MACE-MPA-0 (machine-learned potential) run on KCaCl₃ (potassium calcium chloride) in Cmcm, Bi_Ca defect, 1 in 6 (remark: doubtful) finished: substitution energy = 5.37 eV
r2SCAN run on Co2PdSi2 in P4/mbm, Ge substituting for Si, 1 in 12 finished: substitution energy = 0.93 eV
PBEsol run on Ba₂InSbSe₅ in P2₁, Cl_Se defect (next to 1 In and 2 Sb), 1 in 20 (remark: doubtful) finished: substitution energy = -0.38 eV
PBEsol run on Zr2BiAs in P63/mmc, Mg substituting for Bi, 1 in 8 finished: substitution energy = 2.15 eV